When Ni$_{3}$Pt$_{4}$W$_{2}$ (C2/m) is calculated with rMS-RPBEl, the density of states within about 0.4 eV of the Fermi level is 0.545 states/eV per atom.
We ran PBEsol on Ir substituting for Zr (IrZr) in dizirconium silicide (I4/mcm) (substituted fraction x = 1/16) and found that its density of states within about 0.4 eV of the Fermi level is 0.601 states/eV per atom.